DFT results

Within r2SCAN, a defect pair of N incorporated on the O sublattice and Sc incorporated on the Hf sublattice in HfZrO<sub>4</sub> (Pc, #7) (polar orthorhombic phase, alternating Hf and Zr (001) planes, 0 charge state, 3-fold coordinated O site, C1 symmetry) is found to have a N-O bond distance at the defect site of 1.520 Å and a total magnetic moment (spin contribution) of 0 μB.
A defect pair of N incorporated on the O sublattice and a Mg monovacancy in MgO (Cs-symmetric defect, net charge +1) was studied in HSE06 at r2SCAN's lattice, where its N-O bond distance at the defect site equals 1.290 Å.